cadmium telluride (F-43m), Cu_i at the Te core of the interstitial Frank partial dislocation, partial with b = 1/3⟨111⟩ bounding a (111) stacking fault, ξ ∥ ⟨110⟩, lowest-energy core of those found, 1 defect per 18.5 Å of line length
functional: r²SCAN
shortest interatomic distance from Cu in the bulk crystal (charge state +1): 2.64 Å
Löwdin charge of Cu in the bulk, charge state +1: 0.50 e